Calculated properties

At the DFT (LDA) level, a two-dimensional (2D) nanosheet of MgSn3O4 (I4mm) (1 layer) (remark: doubtful) shows an ionization energy of 4.78 eV.
According to DFT-r2SCAN, a two-dimensional (2D) nanosheet of ordered BiSbSeS0.5Te1.5 (remark: doubtful) has an ionization energy of 5.43 eV.